Computed values

formula  case  method  remark  summed spin population Σρ(As) [electrons]  summed spin population Σρ(Ga) [electrons]  summed spin population Σρ(Pt) [electrons]
zinc blende GaAs  Ga-site Pt, net charge 0, spin state S = 3/2, defect symmetry ~Td  DD-PBE0 on HSE06 geometries  the ground state is unsure  1.60  0.50  0.90